{"formula": "aqueous oxidation of the Si-P bond of SiH2(OH)-PH2 (a cluster model of phosphorus-doped silicon) by H2O2 with HF", "case": "3 further explicit waters, etchant at 1 mol/L, its parts already together, multistep oxidation", "xc": "PBE0-D3(BJ)/SMD//B3LYP-D4", "remark": "this method missed its lab check", "Gibbs free energy barrier at 25 °C (largest rise from the reactants or any preceding minimum) [kJ mol⁻¹]": 80.5, "per-bond log10 TST rate (rate in s⁻¹) for 1 M preassociated etchant at T = 25 °C": -1.3}
{"formula": "wurtzite gallium nitride", "sg": "P6₃mc, hexagonal", "case": "nearest-neighbor Al_Ga–Be_Ga pair, charge 0, spin 1/2, about Cs symmetry, nucleus: Ga with 4 N at 1.93 to 1.95 Å, 1.94 Å from the atom with the most spin, mean of 2 alike", "xc": "PBEsol on HSE06 geometries", "remark": "the isotropic part lacks core polarization", "gallium-69 contact hyperfine constant [MHz]": -72.1, "axial hyperfine coupling constant b of ⁶⁹Ga (with A∥ = a + 2b) [MHz]": -1.31}
{"formula": "decomposition of surface-bound SiH₂I₂ to surface-bound SiHI₂ and H on Si-terminated PtSi(011) (b < a < c) bearing an Si precoverage of 15.8 per nm²", "case": "1.58 nm² cell", "xc": "optB88-vdW//rev-vdW-DF2", "remark": "the same calculation in rev-vdW-DF2 missed its lab check on clean surfaces' barriers; the surface itself rearranges; the layer rearranges into a lower form than its reference; an adsorbed state may be short-lived; the search may have missed a lower arrangement of the layer", "transition-state energy relative to the separately adsorbed products [eV]": 1.98}
{"formula": "an extra B atom in amorphous NbN", "case": "relaxed from the largest voids, mean over sites", "xc": "r²SCAN", "remark": "a learned potential made the glass", "B Bader charge at the local minimum [e]": 0.74, "Bader atomic volume of B in the relaxed resting position [Å3]": 6.3, "magnetic moment of B at rest [μB]": 0, "distance from B to its nearest neighbor at rest [Å]": 1.47}
{"formula": "rock salt AlN with Zn on 25% of the cation sites and Mo on 8.33% of the cation sites", "case": "stress-free, one quasi-random Al32Zn12Mo4N48 cell", "xc": "GGA-PBEsol", "remark": "not checked against measurements", "lattice parameter a [Å]": 4.150}
{"formula": "hydroxylated hexagonal La₂O₃(0001) at a coverage of 10.0 OH per nm²", "case": "reaction O-H* + O-ZrCl3* → (O)2ZrCl2* + HCl (later ligand exchange; following O-H* + ZrCl4 → O-ZrCl3* + HCl; the grafted Zr is bonded to one O and two OH of the surface), 1.20 nm² cell", "xc": "rev-vdW-DF2//r2SCAN+rVV10", "remark": "not checked against measurements; may be largely strain; other bonds change too", "energy of reaction to the separated products [eV]": 2.13, "energy change of reaction up to the adsorbed products [eV]": 1.31, "desorption energy E_des (gaseous product) [eV]": 0.82}
{"formula": "zinc-blende SiGe", "case": "nearest-neighbor P_Ge–P_Si pair, an ordered alloy, charge +1, spin 1/2, about C3v symmetry, nucleus: P with 3 Si at 2.30 Å, part of the defect, 2.68 Å from the atom with the most spin", "xc": "DD-PBE0 on HSE06 geometries", "remark": "the isotropic part lacks core polarization", "isotropic ³¹P hyperfine coupling constant [MHz]": 778, "³¹P anisotropic hyperfine coupling constant b (A∥ = a + 2b) [MHz]": 83.2}
{"formula": "lone Pt adatom at a step of V(110) whose edge runs along a close-packed row", "xc": "transition-state theory on PBEsol", "remark": "the same calculation in r2SCAN+rVV10 missed its lab check on barriers", "Γ_edge per path for hops along the step foot at 25 °C [s⁻¹]": 30000, "Γ_edge per path for hops along the step foot at 100 °C [s⁻¹]": 1.1e+06, "Γ_edge per path for hops along the step foot at 250 °C [s⁻¹]": 6.3e+07, "Γ_edge per path for hops along the step foot at 400 °C [s⁻¹]": 6.1e+08}
{"formula": "hydroxylated monoclinic HfO₂(001), with 7.6 bridging OH per nm²", "case": "reaction O-H* + Zr(NMe2)4 → O-Zr(NMe2)3* + HNMe2 (first ligand exchange), 1.06 nm² cell", "xc": "RPBE//r2SCAN+rVV10", "remark": "not checked against measurements", "reaction energy after byproduct desorption, relative to the separated reactants [eV]": 0.03, "net energy change from isolated reactants to isolated products at the most favorable site examined [eV]": -0.43, "reaction energy from isolated reactants to adsorbed products (before desorption) [eV]": 0.52, "desorption energy of the gaseous byproduct [eV]": -0.49}
{"formula": "amorphous In-Ga-Zn oxide (In:Ga:Zn = 5:1:3)", "case": "O atom (bonded to 3 In and 1 Zn; 2.51 Å from the defect) at an O vacancy holding one H (charge +1; as H on metal; the missing O was bonded to 3 In and 1 Zn; nearest metals Zn at 1.9 Å, In at 2.1 Å, In at 2.2 Å, In at 2.8 Å and Zn at 3.0 Å)", "xc": "r²SCAN", "remark": "not checked against measurements; a learned potential made the glass; without the cell's charged background, about 0.2 eV higher per unit of positive charge; with the core hole its sign may differ", "initial-state O 1s binding energy relative to the average for oxygen in the defect-free film [eV]": 0.60, "ΔE_B(O 1s, initial state) with respect to the same site in the defect-free cell [eV]": 0.13}
{"formula": "h-boron nitride", "sg": "P6₃/mmc, hexagonal", "case": "nearest-neighbor N_B–O_N pair, at the measured lattice, charge -1, Cs symmetry, atom: the defect's N, with 2 N as neighbours", "xc": "r²SCAN", "Einstein frequency along the stiffest axis (all other atoms fixed) [1/cm]": 726, "single-atom vibrational frequency along the axis of intermediate stiffness with all other atoms frozen [1/cm]": 647, "ν̃_E (softest axis, all other atoms fixed) [1/cm]": 415}
{"formula": "bare θ-TaN(0001), ending in Ta", "case": "C atom (in C2H5O; bonded to 3 H and C) of reacted EtOH (split into C2H5O (on Ta) and H (on Ta)), coverage 1.12 per nm²", "xc": "r2SCAN ΔSCF on r2SCAN+rVV10 geometries", "remark": "not checked against measurements; the surface is metastable, as it has a lower form; other products may be lower", "core-level C 1s binding-energy shift (relative to C bonded to 3 H and C in gaseous EtOH, after adding the adsorbate-free surface's work function) [eV]": -0.67, "initial-state part of the C 1s shift (relative to C bonded to 3 H and C in gaseous EtOH, after adding the adsorbate-free surface's work function) [eV]": 1.50, "final-state (screening) part of the C 1s shift (relative to C bonded to 3 H and C in gaseous EtOH, after adding the adsorbate-free surface's work function) [eV]": -2.17}
{"formula": "restructured pre-fluorinated w-ZnO(101̄0) carrying F, after O-to-F exchange of 3.0 O nm⁻² at 2 F per O removed", "case": "removal of one surface atom as ZnF2(g), 1.34 nm² cell", "xc": "r2SCAN+rVV10", "remark": "not checked against measurements; a rebuilt layer, which a real surface needn't reach; an upper bound", "E_removal (easiest site found, any ligands from the surface) [eV]": 3.76}
{"formula": "8-formula-unit CaTiO₃ perovskite supercell with 6 Sr substituted for Ca and 6 Zr for Ti", "case": "one quasi-random cell, stress-free, space group P1", "xc": "r2SCAN+rVV10", "remark": "not checked against measurements", "mean distance between calcium and its coordinating neighbours [Å]": 2.458, "shortest Ca bond length [Å]": 2.341, "ECN of Ca": 6, "maximum displacement of calcium atoms from their ideal sites [Å]": 0.37, "mean distance between strontium and its coordinating neighbours [Å]": 2.677, "shortest Sr bond length [Å]": 2.456}
{"formula": "a-Ga₂O₃", "case": "O atom (bonded to 3 Ga; 2.84 Å from the defect) at interstitial H (charge -1; as a hydroxyl; nearest metals Ga at 2.4 Å, Ga at 2.5 Å, Ga at 2.7 Å, Ga at 2.9 Å and Ga at 3.2 Å)", "xc": "HSE06 on r2SCAN geometries", "remark": "such values missed their lab check; a learned potential made the glass; metals trap two of the electrons; includes a lasting rearrangement of the glass", "oxygen-17 quadrupolar coupling C_Q [MHz]": 6.81}
{"formula": "WF₄(OH)₂²⁻ ion in water solution", "case": "octahedral, triplet", "xc": "B3LYP-D4/C-PCM with no outer waters", "highest harmonic vibrational frequency [1/cm]": 3747}